According to r2SCAN+rVV10, a C atom (in C8H23N4Ta; bonded to 2 H and N) of the adsorbed product of the step O-Ta(NMe2)4* + H → O-Ta(NMe2)3(NMeCH2)* + H2 (earlier: Ta(NMe2)5 binds at O-H and loses NMe2 as HNMe2) on hydroxylated α-cristobalite SiO$_2$(101) (single silanols, 4.9 OH/nm²) (coverage 0.61 per nm²) (remark: the product may have lower forms) has a bond length C-H of 1.08 Å, a bond length C-N of 1.34 Å and a height above the adsorbate-free surface's top heavy atom of 4.9 Å.